Calculated properties

Formula; Symmetry; Case; Method; Remark; Result
Mg4WSiO8; P3m1; -; DFT-r2SCAN; -; near-Fermi-level density of states (DOS, window half-width ≈ 0.4 eV) 0.401 states/eV per atom
gold difluoride; -; nanosheet; rVV10; -; near-Fermi-level density of states (DOS, window half-width ≈ 0.4 eV) 0.475 states/eV per atom
lithium indium telluride; R-3m; -; DFT-PBEsol; doubtful; near-Fermi-level density of states (DOS, window half-width ≈ 0.4 eV) 0.251 states/eV per atom
La3Pt3Sb4; I-43d; -; DFT-PBEsol; -; near-Fermi-level density of states (DOS, window half-width ≈ 0.4 eV) 0.787 states/eV per atom
TaNb4CrN6; P3m1; -; DFT (LDA); -; near-Fermi-level density of states (DOS, window half-width ≈ 0.4 eV) 0.310 states/eV per atom
W2CoPtP2; Pmn2_1; under biaxial strain of -0.5% in the (001) plane; vdW-DF; -; near-Fermi-level density of states (DOS, window half-width ≈ 0.4 eV) 0.615 states/eV per atom
HfZr4WN6; Pm; -; DFT-r2SCAN; -; near-Fermi-level density of states (DOS, window half-width ≈ 0.4 eV) 0.325 states/eV per atom
Mo3ReS8; P-6m2; -; GFN1-xTB (tight binding); doubtful: it relaxed to a cell whose proportions differ from the given one's by over 8%; near-Fermi-level density of states (DOS, window half-width ≈ 0.4 eV) 0.198 states/eV per atom
In; R-3m; -; DFT-PBE; doubtful: it relaxed to a cell whose proportions differ from the given one's by over 8%; "near-Fermi-level density of states (DOS, window half-width ≈ 0.4 eV) 0.468 states/eV per atom; Γ-point frequency of the computational cell's topmost phonon branch 114.4 cm-1"
Lu2ScMg9; P-3m1; at the lattice parameters of Lu2ScTl9; PW91; -; near-Fermi-level density of states (DOS, window half-width ≈ 0.4 eV) 0.848 states/eV per atom
Pt4S3Se3Te2; Pm; -; PBE+D3(BJ); doubtful; near-Fermi-level density of states (DOS, window half-width ≈ 0.4 eV) 0.254 states/eV per atom
YAl2B3N6; P-6m2; -; DFT (LDA); -; near-Fermi-level density of states (DOS, window half-width ≈ 0.4 eV) 0.174 states/eV per atom
TiTaNbC3; P3m1; -; SCAN; -; near-Fermi-level density of states (DOS, window half-width ≈ 0.4 eV) 0.301 states/eV per atom
Rh5B4; P6_3/mmc; under 10 GPa; DFT-r2SCAN; doubtful; near-Fermi-level density of states (DOS, window half-width ≈ 0.4 eV) 0.300 states/eV per atom
Zr3Ti4N7; C2/m; -0.8% uniaxial strain parallel to [001]; r2SCAN+SOC; -; near-Fermi-level density of states (DOS, window half-width ≈ 0.4 eV) 0.391 states/eV per atom
ZrTa7Si8; Pmmm; -; revTPSS; -; near-Fermi-level density of states (DOS, window half-width ≈ 0.4 eV) 0.397 states/eV per atom